Simulation summary

Crystal & Method & Remark & Calculated insulator band gap [eV] \\
\hline
GaN covered by a-Dy0.8Ta0.2O1.7 & dielectric-dependent PBE0 & a learned potential made the glass; 4f levels left out & 5.756 \\
1L-MoSe2 covered by a-Hf0.8Al0.2O1.9 & dielectric-dependent PBE0 & a learned potential made the glass; this method failed its lab check & 6.390 \\
Si covered by a-Pr0.6Ga0.4O1.5 & dielectric-dependent PBE0 & a learned potential made the glass; this method failed its lab check; 4f levels left out & 5.082 \\
Ge covered by a-La0.8Al0.2O1.5 & dielectric-dependent PBE0 & a learned potential made the glass; this method failed its lab check & 5.487 \\
amorphous Si0.7Be0.3O1.7 on monolayer MoS2 & dielectric-dependent PBE0 & a learned potential made the glass; this method failed its lab check & 9.046 \\
amorphous Al0.6Hf0.4O1.46N0.16 on GaN & dielectric-dependent PBE0 & a learned potential made the glass & 6.114 \\
1L-WSe2 covered by a-Ga2Sn2O7 & dielectric-dependent PBE0 & a learned potential made the glass; this method failed its lab check & 3.378 \\
AlGaAs2 covered by a-Ga2O3 & dielectric-dependent PBE0 & a learned potential made the glass; this method failed its lab check & 4.686 \\
amorphous Al0.5B0.5O0.33N0.78 on 4H-SiC & dielectric-dependent PBE0 & a learned potential made the glass & 5.270 \\
amorphous Sc0.7Al0.3O0.91N0.39 on GaN & dielectric-dependent PBE0 & a learned potential made the glass & 4.372 \\
Si3Ge covered by a-Si0.6Ba0.4O1.6 & dielectric-dependent PBE0 & a learned potential made the glass; this method failed its lab check & 7.304 \\
4H-SiC covered by a-Al0.9Ta0.1O1.6 & dielectric-dependent PBE0 & a learned potential made the glass & 7.154 \\
4H-SiC covered by a-Ti0.8Ga0.2O1.63N0.18 & dielectric-dependent PBE0 & a learned potential made the glass & 4.300 \\
GaN covered by a-Si0.7Y0.3O1.85 & dielectric-dependent PBE0 & a learned potential made the glass & 7.812 \\
GaN covered by a-B0.8Y0.2O1.5 & dielectric-dependent PBE0 & a learned potential made the glass & 8.433 \\
amorphous Al0.8B0.2O1.5 on 4H-SiC & dielectric-dependent PBE0 & a learned potential made the glass & 7.681 \\
Si covered by a-Si0.6Al0.4O1.8 & dielectric-dependent PBE0 & a learned potential made the glass; this method failed its lab check & 8.709 \\
4H-SiC covered by a-P2Ti2O9 & dielectric-dependent PBE0 & a learned potential made the glass & 6.029 \\
amorphous Ti0.6Tb0.4O1.8 on 4H-SiC & dielectric-dependent PBE0 & a learned potential made the glass; 4f levels left out & 5.146 \\
amorphous Ba0.7B0.3O1.15 on Si & dielectric-dependent PBE0 & a learned potential made the glass; this method failed its lab check & 5.071 \\
1L-WSe2 covered by a-Al0.7Tm0.3O1.5 & dielectric-dependent PBE0 & a learned potential made the glass; this method failed its lab check; 4f levels left out & 6.552 \\
amorphous Sc0.6Ga0.4O1.5 on 4H-SiC & dielectric-dependent PBE0 & a learned potential made the glass & 5.431 \\
GaN covered by a-La2Sr2O5 & dielectric-dependent PBE0 & a learned potential made the glass & 4.542 \\
Si covered by a-HfZnO3 & dielectric-dependent PBE0 & a learned potential made the glass; this method failed its lab check & 5.010 \\
amorphous Zr0.6Hf0.4O2 on GaN & dielectric-dependent PBE0 & a learned potential made the glass & 5.632 \\
1L-WS2 covered by a-Y0.8Si0.2O1.6 & dielectric-dependent PBE0 & a learned potential made the glass; this method failed its lab check & 6.271 \\
1L-WSe2 covered by a-SiO1.45N0.36 & dielectric-dependent PBE0 & a learned potential made the glass; this method failed its lab check & 7.397 \\
amorphous Sn0.8Si0.2O2 on GaN & dielectric-dependent PBE0 & a learned potential made the glass & 4.065 \\
GaN covered by a-Zn0.8Si0.2O0.87N0.22 & dielectric-dependent PBE0 & a learned potential made the glass & 3.537 \\
1L-MoTe2 covered by a-Ta2O5 & dielectric-dependent PBE0 & a learned potential made the glass; this method failed its lab check & 5.679 \\
1L-MoS2 covered by a-Ga0.7Nb0.3O1.8 & dielectric-dependent PBE0 & a learned potential made the glass; this method failed its lab check & 5.902 \\
4H-SiC covered by a-Ta0.8Zr0.2O2.4 & dielectric-dependent PBE0 & a learned potential made the glass & 5.563 \\